DFT results

DFT-PBEsol run on orthorhombic Ta3Ni4Cu in Pmmm finished: density of states within about 0.2 eV of the Fermi energy = 0.863 states/eV per atom